## (CH₃)₃CNH₂ adsorbed on Ru(0001) precovered with 1.3 dmbd per nm², 1.59 nm² cell, dmbd: 2,3-dimethylbutadiene
rev-vdW-DF2 results
d_min(N–Ru), adsorbate N to surface Ru: 2.24 angstrom
max. C-C bond length (adsorbate): 1.54 angstrom
C–N bond length in the adsorbate: 1.50 angstrom